formula & case & theory & nearest-neighbour I_ads–Ru_surf distance [Å] \\
\hline
I atom adsorbed on Ru(0001) at a CH$_{3}$ precoverage of 6.9 nm⁻² & simulation cell of 1.02 nm² in the surface plane & rev-vdW-DF2 & 2.72 \\